Calculations on NH₃ adlayer on the Si-terminated Mo₅Si₃ (110) facet (periodic surface cell of 1.01 square nanometres) with rev-vdW-DF2 (remark: not checked against measurements; a forced packing, past saturation) yield a coverage-averaged adsorption energy at 6.0/nm², per adsorbate, negative when stable of -0.34 eV.
With HSE06 on r²SCAN geometries, we obtain for a Ga atom (with a share of the trapped electrons; neighbours O at 1.88, 1.91 and 2.00 Å; nearest metal Zn at 2.38 Å; 1.34 Å from the defect) at an O vacancy holding one H (charge -1; as H on metal; the missing O was bonded to 2 Ga and 2 Zn; nearest metals Ga at 1.3 Å, Zn at 1.8 Å, Zn at 2.1 Å, Zn at 3.2 Å and Zn at 3.4 Å) in amorphous Ga-Zn oxide (Ga:Zn = 1:1) (remark: such values missed their lab check; a learned potential made the glass; metals trap two of the electrons, and in HSE06 such forms are almost never as stable as charge +1) a ⁷¹Ga quadrupole coupling constant (C_Q) of -27.6 MHz and a η_Q of 0.52.
With a mean-field microkinetic model on RPBE//rev-vdW-DF2 (worse than guessing on published processes), we obtain for thermal ALD of TiSi2 on Si-terminated C49-TiSi2(021) (axes a < c < b) from TiI4, then Si2H6 (doses: 10 Pa for 2 s then 100 Pa for 10 s, with 5 s purges) (remark: this model missed its lab check; some by-products' volatility is assumed; no growth of TiSi2; that may be false, as this functional puts deposition too far uphill; not yet steady) a net areal density of Si atoms added per cycle at 200 °C of 0.00 atoms/nm² and a net areal density of Ti atoms added per cycle at 200 °C of -0.013 atoms/nm².
Calculations on the CHC* → C2* + H* step on the Si-terminated IrSi(011) slab (axes b < a < c) with optB88-vdW//rev-vdW-DF2 (remark: not checked against measurements) yield a reaction energy relative to isolated adsorbed species, without coadsorbate interactions of 0.70 eV.
With optB88-vdW//rev-vdW-DF2, we obtain for the conversion of adsorbed NH₃ and adsorbed oxygen into adsorbed NH₂ and adsorbed OH on Co/Si-terminated CoSi₂(110) (remark: the same calculation in rev-vdW-DF2 missed its lab check; the saddle has no imaginary mode on a rigid slab) a ΔE‡ from the separately adsorbed reactants of 0.87 eV.
With rev-vdW-DF2//r²SCAN+rVV10, we obtain for WCl5 adsorbed on a full inhibitor layer of aniline (bound by aniline → C6H6N* + ½ H2; 2.0 per nm²), less one molecule per cell, on clean W(110) (1.48 nm² periodic slab model) (remark: not checked against measurements) an adsorption energy of the intact molecule, negative when bound of -6.07 eV.
Calculations on gaseous Al(C2H5)2Br (partial pressure 10 Pa in 100 Pa of N₂) with unimolecular rate theory on PBE0-D3(BJ) (remark: the same calculation in ωB97M-V missed its lab check on main-group rates) yield a log10 of the total rate of unimolecular breakdown in one step, in s⁻¹, at 100 °C of -6.1, a log10 of the total rate of unimolecular breakdown in one step, in s⁻¹, at 200 °C of -2.0, a log10 of the total rate of unimolecular breakdown in one step, in s⁻¹, at 300 °C of 0.6, a log10 of the total rate of unimolecular breakdown in one step, in s⁻¹, at 400 °C of 2.5 and a T at which k_uni,tot = 0.01 s⁻¹ (one-step decomposition) of 200 °C.
With r²SCAN, we obtain for an O atom (bonded to 2 Ga and 2 Zn; 3.71 Å from the defect) at interstitial H (charge -1; as H on metal; nearest metals Zn at 1.7 Å, Zn at 1.8 Å, In at 2.1 Å, In at 3.1 Å and In at 3.3 Å) in amorphous 2:1:1 indium-gallium-zinc oxide (remark: such values missed their lab check; a learned potential made the glass; usually not the lowest form at this charge; the sign means little, as η is near 1) a ¹⁷O quadrupolar coupling constant C_Q of -2.73 MHz and a η_Q of 0.92.
With ωB97M-V//ωB97X-D3(BJ), we obtain for the gas-phase dissociation SiFBr⁻ → SiBr⁻ + F (remark: not checked against measurements) an E_diss at 0 K of 5.93 eV.
With PBEsol + non-self-consistent spin-orbit coupling on rescaled r²SCAN geometries, we obtain for a freestanding 3.06-nm-thick (110)-oriented thin film of Au (gold) [Fm-3m] (at 300 K, for charge transport in the [001] direction in a slab of 21 atomic planes) (remark: not checked against measurements) a ballistic Landauer conductance per unit width at μ − E_F = -0.2 eV of 25.6 G₀/nm, a ballistic Landauer conductance per unit width at μ − E_F = -0.1 eV of 25.7 G₀/nm, a ballistic Landauer conductance per unit width at μ − E_F = +0.1 eV of 29.0 G₀/nm and a ballistic Landauer conductance per unit width at μ − E_F = +0.2 eV of 28.8 G₀/nm.
Calculations on Ce-substituted Pca2₁ HfO₂, 6.25% of cation sites (coherently strained (001) film, +2% biaxial, disorder represented by one Hf₃₀Ce₂O₆₄ quasirandom cell, single ferroelectric domain, 1-axis long, 3-axis parallel to the fluorite-referenced polarization) with PBEsol (remark: not checked against measurements) yield a piezoelectric modulus d33,f of a laterally clamped film along the surface normal of -6.00 pm/V.
With RPBE on r²SCAN+rVV10 geometries, we obtain for structurally distorted (100)-oriented cubic TaN with a bare surface (remark: the thin slab distorts; the surface is metastable, as it has a lower form) an E_vac − E_F of 3.18 eV.
Calculations on the H-transfer step from adsorbed CH₂CCHC to the Co(0001) surface, CH₂CCHC* → CHCCHC* + H* with optB88-vdW//rev-vdW-DF2 (remark: not checked against measurements) yield a reaction energy relative to isolated adsorbed species, without coadsorbate interactions of -0.33 eV.
Calculations on gaseous BHFCl (name: chlorofluoroborane) with binary-encounter-Bethe (BEB) theory on Hartree-Fock orbitals with an ωB97M-V threshold (remark: not checked against measurements) yield an electron-impact ionisation rate coefficient for Maxwellian electrons at kT = 2 eV of 5e-17 m³/s, an electron-impact ionisation rate coefficient for Maxwellian electrons at kT = 3 eV of 5.9e-16 m³/s, an electron-impact ionisation rate coefficient for Maxwellian electrons at kT = 5 eV of 5.1e-15 m³/s and an electron-impact ionisation rate coefficient for Maxwellian electrons at kT = 10 eV of 3.3e-14 m³/s.
With r²SCAN, we obtain for an O atom (bonded to 2 In and 2 Zn at 1.99 to 2.19 Å) in amorphous InGaZnO4 of low density (4.75 g/cm³) (defect-free, quenched sample 6) (remark: such values missed their lab check; a learned potential made the glass) a ¹⁷O quadrupolar coupling constant C_Q of -2.01 MHz and a η_Q of 0.49.
With ωB97M-V//r²SCAN+rVV10, we obtain for the reaction O-H* + HfCp2Cl2 → O-Hf(C5H5)2Cl* + HCl (HfCp2Cl2 = dichlorobis(cyclopentadienyl)hafnium) on a-Ta₂O₅ with a surface OH coverage of 4.7 per nm² (1.27 nm² periodic slab model) (remark: r2SCAN+rVV10 missed its lab check on barriers; one patch of a glass that a learned potential made; the slab has a lower form) a reaction barrier from the adsorbed state of 0.82 eV and a transition-state energy referenced to the reactants at infinite separation of -0.78 eV.
Calculations on the reaction Ru(acac)3* → Ru(CH3C(O)CC(CH3)O)(acac)2* + H* on Al-terminated RuAl(100) (acac: acetylacetonate) with harmonic transition-state theory on RPBE//rev-vdW-DF2 (remark: close to its periodic image, so may depend on the cell's size; a much lower path may exist) yield a log10(k_rev/s⁻¹) at 300 °C, per site at unit coverages of -28.9.
With ωB97M-V//ωB97X-D3(BJ), we obtain for the reactant complex of the gas-phase oxidative addition PtCl2(CO) + CH3CH2I → Pt(C2H5)Cl2I(CO) (singlet) (remark: not checked against measurements) a ΔH_298 with respect to the isolated reactants of -132.7 kJ mol⁻¹.
With HSE06 on r²SCAN geometries, we obtain for an O atom (bonded to 3 In and 1 Ga at 1.85 to 2.42 Å) in amorphous 3:1:2 indium-gallium-zinc oxide (pristine structure from quench run 1) (remark: such values missed their lab check; a learned potential made the glass) a ¹⁷O quadrupolar coupling constant C_Q of -4.13 MHz.
With HSE06+D3(BJ)//r²SCAN+rVV10, we obtain for a 2-atom W cluster on bare Si(100), with buckled dimers (p(2×2)) (unreacted with the surface) (remark: the same calculation in r2SCAN+rVV10 missed its lab check; may include a change of the surface itself; an atom lies within the surface; rests on an intact structure that is metastable against reacting with the surface; the program warned about an electronic state) an energy of the heaped or upright form less the flat-lying form of 1.40 eV.
With B3LYP-D4/C-PCM, we obtain for the intermediate in the aqueous oxidation of the Si-Si bond of SiH2(OH)-Si(SiH3)3 (a cluster model of silicon) by peracetic acid (3 further explicit waters, etchant at 1 mol/L, multistep oxidation; at this point: adduct) a d(Si–Si) for the bond to the leaving group of 2.385 angstrom.
Calculations on the initial uptake of RuO4 after the inhibitor pyridine (100 Pa; a layer with a one-molecule gap in each cell wherever it stays) on adsorbate-free Cu(111) against model SiOCH (methylated a-SiO₂, 2.8 Si-bound CH₃ and 1.4 OH per square nanometre) (precursor pressure of 10 Pa) with transition-state theory on r²SCAN+rVV10 (no better than guessing on published processes) (remark: this method missed its lab check on sticking probabilities; first steps on ideal surfaces, not a film's selectivity; one patch of a glass that a learned potential made; the slab may have a lower form; this approach missed its lab check on selectivity; uptake on Cu(111) is rough; uptake on SiOCH may be too low) yield a log10 of the relative uptake rate on Cu(111) versus SiOCH at 150 °C of 13.2, a log10 of the relative uptake rate on Cu(111) versus SiOCH at 250 °C of 11.5 and a log10 of the relative uptake rate on Cu(111) versus SiOCH at 350 °C of 10.2.
With rev-vdW-DF2, we obtain for solid In(C5H10NOS)3 (C5H10NOS has SMILES CCN(CC)C(=O)[S-]) (molecular crystal, space group P-1, 2 formula units per primitive cell) (remark: this method missed its lab check on differences between like compounds; probably too high, as the crystal has no thermal expansion or disorder; a very soft mode may overstate the entropy and pressure) a solid-to-vapor entropy change at 1 bar and 298 K of 318 J/(mol K).
Calculations on the second intermediate in the aqueous cleavage of the Si-Si bond of SiH2(OH)-Si(SiH3)2GeH3 (a cluster model of SiGe) by HF2⁻ (3 further explicit waters, etchant at 1 mol/L, associative path; at this point: adduct) with B3LYP-D4/C-PCM yield a d(Si–Si) for the bond to the leaving group of 2.358 angstrom, a Si–F bond distance (new bond) of 1.734 angstrom and an angle θ between the newly formed bond and the bond to the leaving group (LG) of 93 deg.